| compound | space group | functional | remark | result |
|---|---|---|---|---|
| Ca2Cu3 | Cmcm, No. 63 | r²SCAN, intrinsic part, bands filled at 300 K | two meshes differ by 21 | r2SCAN spin Hall conductivity with spin polarization parallel to the spin current 42 ħ/e S/cm |
| Sr7Bi3O2 | I4/mmm | r²SCAN, intrinsic part, bands filled at 300 K | - | r2SCAN spin Hall conductivity with spin polarization parallel to the spin current 65 ħ/e S/cm; intrinsic spin Hall conductivity calculated with r²SCAN -40 ħ/e S/cm |
| Hf2SnC MAX phase | P63/mmc, No. 194 | r²SCAN, intrinsic part, bands filled at 300 K | - | r2SCAN spin Hall conductivity with spin polarization parallel to the spin current 180 ħ/e S/cm; intrinsic spin Hall conductivity calculated with r²SCAN -395 ħ/e S/cm |
| La3Ir3Si2 | Pnma, No. 62 | r²SCAN, intrinsic part, bands filled at 300 K | - | r2SCAN spin Hall conductivity with spin polarization parallel to the spin current 328 ħ/e S/cm; intrinsic spin Hall conductivity calculated with r²SCAN 338 ħ/e S/cm |
| Hf3Si2 | P4/mbm, No. 127 | r²SCAN, intrinsic part, bands filled at 300 K | two meshes differ by 8 | r2SCAN spin Hall conductivity with spin polarization parallel to the spin current 10 ħ/e S/cm |
| TaBSe | R-3m, No. 166 | r²SCAN, intrinsic part, bands filled at 300 K | - | r2SCAN spin Hall conductivity with spin polarization parallel to the spin current 372 ħ/e S/cm; intrinsic spin Hall conductivity calculated with r²SCAN -264 ħ/e S/cm |
| ThWB4 | Cmmm | r²SCAN, intrinsic part, bands filled at 300 K | - | r2SCAN spin Hall conductivity with spin polarization parallel to the spin current 170 ħ/e S/cm; intrinsic spin Hall conductivity calculated with r²SCAN -26 ħ/e S/cm |
| YPdTl | P-62m, No. 189 | r²SCAN, intrinsic part, bands filled at 300 K | - | r2SCAN spin Hall conductivity with spin polarization parallel to the spin current 209 ħ/e S/cm; intrinsic spin Hall conductivity calculated with r²SCAN 431 ħ/e S/cm |
| Hf3BeN | Cmcm | r²SCAN, intrinsic part, bands filled at 300 K | - | r2SCAN spin Hall conductivity with spin polarization parallel to the spin current 152 ħ/e S/cm; intrinsic spin Hall conductivity calculated with r²SCAN -98 ħ/e S/cm |
| zeta-Ta4C3 | R-3m, No. 166 | r²SCAN, intrinsic part, bands filled at 300 K | - | r2SCAN spin Hall conductivity with spin polarization parallel to the spin current 33 ħ/e S/cm; intrinsic spin Hall conductivity calculated with r²SCAN -619 ħ/e S/cm |
| MgPb2Bi2 | Cmc21, No. 36 | r²SCAN, intrinsic part, bands filled at 300 K | - | r2SCAN spin Hall conductivity with spin polarization parallel to the spin current 72 ħ/e S/cm; intrinsic spin Hall conductivity calculated with r²SCAN 245 ħ/e S/cm |
| Sc2Hf2N3 | C2/m, No. 12 | r²SCAN, intrinsic part, bands filled at 300 K | - | r2SCAN spin Hall conductivity with spin polarization parallel to the spin current 122 ħ/e S/cm; intrinsic spin Hall conductivity calculated with r²SCAN -251 ħ/e S/cm |
| MgSn2Bi2 | Cmc21, No. 36 | r²SCAN, intrinsic part, bands filled at 300 K | - | r2SCAN spin Hall conductivity with spin polarization parallel to the spin current 102 ħ/e S/cm; intrinsic spin Hall conductivity calculated with r²SCAN 471 ħ/e S/cm |
| Sc4Ru7Ge6 | Im-3m, No. 229 | r²SCAN, intrinsic part, bands filled at 300 K | - | r2SCAN spin Hall conductivity with spin polarization parallel to the spin current 0 ħ/e S/cm; intrinsic spin Hall conductivity calculated with r²SCAN 340 ħ/e S/cm |
| Ca7Bi3O2 | Cmmm, No. 65 | r²SCAN, intrinsic part, bands filled at 300 K | - | r2SCAN spin Hall conductivity with spin polarization parallel to the spin current 49 ħ/e S/cm; intrinsic spin Hall conductivity calculated with r²SCAN -86 ħ/e S/cm |
| OsPt4 | R-3m, No. 166 | r²SCAN, intrinsic part, bands filled at 300 K | - | r2SCAN spin Hall conductivity with spin polarization parallel to the spin current 333 ħ/e S/cm; intrinsic spin Hall conductivity calculated with r²SCAN 1254 ħ/e S/cm |
| HgIn2Te2 | P21/m, No. 11 | r²SCAN, intrinsic part, bands filled at 300 K | - | r2SCAN spin Hall conductivity with spin polarization parallel to the spin current 86 ħ/e S/cm; intrinsic spin Hall conductivity calculated with r²SCAN 83 ħ/e S/cm |
| Ta2N | P-31m | r²SCAN, intrinsic part, bands filled at 300 K | - | r2SCAN spin Hall conductivity with spin polarization parallel to the spin current 96 ħ/e S/cm; intrinsic spin Hall conductivity calculated with r²SCAN -386 ħ/e S/cm |
| NbMo | Cmmm | r²SCAN, intrinsic part, bands filled at 300 K | - | r2SCAN spin Hall conductivity with spin polarization parallel to the spin current 74 ħ/e S/cm; intrinsic spin Hall conductivity calculated with r²SCAN -462 ħ/e S/cm |
| Ta6AgAu | Pm-3, No. 200 | r²SCAN, intrinsic part, bands filled at 300 K | without its moments | r2SCAN spin Hall conductivity with spin polarization parallel to the spin current 60 ħ/e S/cm; intrinsic spin Hall conductivity calculated with r²SCAN -772 ħ/e S/cm |
| TiTaC2 | R-3m, No. 166 | r²SCAN, intrinsic part, bands filled at 300 K | - | r2SCAN spin Hall conductivity with spin polarization parallel to the spin current 45 ħ/e S/cm; intrinsic spin Hall conductivity calculated with r²SCAN -285 ħ/e S/cm |
| LaPdSn | P-62m | r²SCAN, intrinsic part, bands filled at 300 K | - | r2SCAN spin Hall conductivity with spin polarization parallel to the spin current 6 ħ/e S/cm; intrinsic spin Hall conductivity calculated with r²SCAN -65 ħ/e S/cm |
| Y3Ti4O12 | Im-3m, No. 229 | r²SCAN, intrinsic part, bands filled at 300 K | - | r2SCAN spin Hall conductivity with spin polarization parallel to the spin current 0 ħ/e S/cm; intrinsic spin Hall conductivity calculated with r²SCAN -44 ħ/e S/cm |
| Sc2RuAu | Fm-3m, No. 225 | r²SCAN, intrinsic part, bands filled at 300 K | - | r2SCAN spin Hall conductivity with spin polarization parallel to the spin current 0 ħ/e S/cm; intrinsic spin Hall conductivity calculated with r²SCAN -156 ħ/e S/cm |
| Sr4Nb3O10 | I4/mmm, No. 139 | r²SCAN, intrinsic part, bands filled at 300 K | - | r2SCAN spin Hall conductivity with spin polarization parallel to the spin current 9 ħ/e S/cm; intrinsic spin Hall conductivity calculated with r²SCAN 38 ħ/e S/cm |
| BaSn2 | P-3m1, No. 164 | r²SCAN, intrinsic part, bands filled at 300 K | - | r2SCAN spin Hall conductivity with spin polarization parallel to the spin current 129 ħ/e S/cm; intrinsic spin Hall conductivity calculated with r²SCAN 203 ħ/e S/cm |